Relaxed structures from a DFT study of Mo at the Σ7 (321)[-111] symmetric tilt grain boundary in fcc Ir

They can include metastable forms and reference structures, such as a clean host or a free molecule. Learned potentials proposed many of the starting structures, and made any amorphous part.

A bicrystal and its third vector (Ir143Mo), relaxed in r2SCAN:
144
Lattice="8.8796 -4.1531 -0.0018 2.2199 8.3061 -0.0018 -0.0069 -0.0035 25.2351" pbc="T T T"
Ir 6.046 -2.514 0.538
Ir 3.827 1.639 0.538
Ir 1.604 5.791 0.535
Ir 3.997 -0.878 0.89
Ir 1.777 3.275 0.891
Ir 8.436 3.275 0.887
Ir 1.648 0.378 1.406
Ir 8.304 0.376 1.402
Ir 6.085 4.53 1.4
Ir 8.295 -2.227 1.957
Ir 6.076 1.926 1.959
Ir 3.854 6.08 1.958
Ir 6.109 -0.744 2.473
Ir 3.892 3.413 2.471
Ir 10.549 3.411 2.469
Ir 3.879 0.729 2.976
Ir 1.657 4.888 2.974
Ir 8.316 4.883 2.976
Ir 1.664 2.22 3.476
Ir 8.32 2.218 3.476
Ir 6.099 6.369 3.473
Ir 1.668 -0.445 4.003
Ir 8.328 -0.446 3.998
Ir 6.108 3.71 3.996
Ir 8.326 -3.113 4.494
Ir 6.106 1.033 4.505
Ir 3.884 5.192 4.508
Ir 6.114 -1.641 5.049
Ir 3.896 2.515 5.043
Ir 10.551 2.515 5.044
Ir 1.668 3.98 5.539
Ir 3.89 -0.161 5.555
Ir 8.331 3.992 5.555
Ir 1.657 1.328 6.037
Ir 8.32 1.331 6.036
Ir 6.097 5.481 6.04
Ir 8.338 -1.328 6.585
Ir 6.1 2.821 6.564
Ir 3.892 6.979 6.583
Ir 6.108 0.157 7.07
Ir 3.88 4.316 7.066
Ir 10.546 4.308 7.083
Ir 6.102 -2.52 7.577
Ir 3.893 1.647 7.569
Ir 1.657 5.798 7.583
Ir 3.889 -1.04 8.116
Ir 1.665 3.114 8.114
Ir 8.337 3.119 8.124
Ir 1.655 0.437 8.621
Ir 8.324 0.468 8.614
Ir 6.121 4.585 8.615
Ir 6.118 1.937 9.145
Ir 3.87 6.099 9.141
Ir 8.338 -2.235 9.156
Ir 3.9 3.425 9.641
Ir 6.118 -0.734 9.653
Mo 10.569 3.434 9.691
Ir 3.884 0.749 10.132
Ir 1.661 4.907 10.131
Ir 8.331 4.893 10.132
Ir 1.695 2.214 10.657
Ir 8.371 2.225 10.654
Ir 6.107 6.388 10.665
Ir 1.696 -0.373 11.196
Ir 8.337 -0.379 11.206
Ir 6.127 3.775 11.204
Ir 3.767 5.028 11.722
Ir 8.175 -3.306 11.765
Ir 5.954 0.844 11.761
Ir 6.149 -1.656 12.087
Ir 3.938 2.511 12.081
Ir 10.614 2.492 12.108
Ir 9.499 -1.651 13.14
Ir 7.258 2.504 13.144
Ir 5.034 6.663 13.16
Ir 2.654 0.875 13.512
Ir 9.283 0.852 13.487
Ir 7.078 5.018 13.503
Ir 4.999 -0.387 14.026
Ir 2.786 3.783 14.016
Ir 9.438 3.767 14.024
Ir 7.238 -1.934 14.577
Ir 5.009 2.219 14.578
Ir 2.803 6.377 14.604
Ir 0.538 0.738 15.087
Ir 7.192 0.737 15.094
Ir 4.976 4.883 15.095
Ir 2.773 -0.735 15.599
Ir 9.43 -0.734 15.583
Ir 7.211 3.413 15.589
Ir 4.992 -2.226 16.092
Ir 2.769 1.934 16.098
Ir 9.431 1.928 16.089
Ir 4.978 0.435 16.62
Ir 2.757 4.59 16.618
Ir 9.419 4.589 16.616
Ir 7.205 -1.043 17.122
Ir 4.984 3.109 17.124
Ir 2.764 7.267 17.128
Ir 0.535 1.632 17.662
Ir 7.196 1.631 17.662
Ir 4.977 5.784 17.664
Ir 2.758 0.154 18.173
Ir 9.418 0.152 18.167
Ir 7.199 4.304 18.168
Ir 4.991 -1.337 18.656
Ir 2.771 2.817 18.656
Ir 9.43 2.817 18.656
Ir 7.193 -2.83 19.2
Ir 4.973 1.322 19.2
Ir 2.753 5.476 19.2
Ir 0.544 -0.166 19.688
Ir 7.204 -0.167 19.684
Ir 4.985 3.985 19.685
Ir 9.428 -1.644 20.189
Ir 7.208 2.508 20.192
Ir 4.989 6.662 20.191
Ir 2.76 1.029 20.734
Ir 9.419 1.029 20.728
Ir 7.199 5.182 20.729
Ir 4.985 -0.451 21.239
Ir 2.765 3.702 21.237
Ir 9.424 3.703 21.236
Ir 7.194 -1.943 21.764
Ir 4.975 2.21 21.764
Ir 2.754 6.363 21.761
Ir 0.534 0.724 22.261
Ir 7.194 0.723 22.26
Ir 4.975 4.877 22.259
Ir 2.766 -0.749 22.764
Ir 9.426 -0.75 22.761
Ir 7.206 3.403 22.763
Ir 4.951 -2.235 23.277
Ir 2.731 1.919 23.278
Ir 9.391 1.918 23.274
Ir 4.96 0.367 23.834
Ir 2.741 4.52 23.834
Ir 9.4 4.521 23.833
Ir 7.315 -0.884 24.347
Ir 5.094 3.269 24.346
Ir 2.873 7.42 24.346
Ir 0.481 1.631 24.7
Ir 7.141 1.631 24.699
Ir 4.92 5.785 24.699

A bicrystal and its third vector (Ir47Mo), relaxed in r2SCAN:
48
Lattice="4.4398 4.1531 -0.0068 -2.2199 4.1531 0.0001 -0.0262 -0.0133 25.2494" pbc="T T T"
Ir 1.609 5.796 0.536
Ir 1.775 3.278 0.891
Ir -0.57 4.54 1.405
Ir -0.581 1.933 1.954
Ir 1.673 7.57 2.469
Ir 1.66 4.892 2.974
Ir 1.669 2.225 3.48
Ir -0.551 3.711 4
Ir -0.549 1.045 4.501
Ir 1.681 6.67 5.048
Ir 1.673 3.983 5.549
Ir -0.554 5.486 6.042
Ir -0.557 2.825 6.575
Ir 3.892 4.311 7.089
Ir 1.678 5.804 7.582
Ir 1.674 3.113 8.127
Ir -0.547 4.605 8.621
Ir -0.55 1.934 9.153
Mo 1.69 7.584 9.7
Ir 1.666 4.911 10.114
Ir 1.684 2.224 10.666
Ir -0.535 3.781 11.189
Ir 3.69 4.961 11.793
Ir 1.712 6.625 12.118
Ir 0.567 2.486 13.149
Ir 0.366 4.993 13.502
Ir 2.742 3.754 14.036
Ir 2.765 6.356 14.61
Ir 0.496 0.717 15.106
Ir 0.516 3.402 15.593
Ir 0.515 6.066 16.108
Ir 2.72 4.572 16.63
Ir 2.729 7.249 17.136
Ir 0.501 1.617 17.674
Ir 0.501 4.29 18.183
Ir 2.734 2.802 18.669
Ir 2.716 5.461 19.212
Ir -1.711 3.971 19.7
Ir 0.513 2.493 20.204
Ir 0.503 5.167 20.743
Ir 2.728 3.687 21.251
Ir 2.719 6.349 21.774
Ir 0.499 0.71 22.274
Ir 0.509 3.39 22.777
Ir 0.475 6.056 23.291
Ir 2.705 4.506 23.845
Ir -1.603 3.252 24.36
Ir 0.445 1.615 24.712
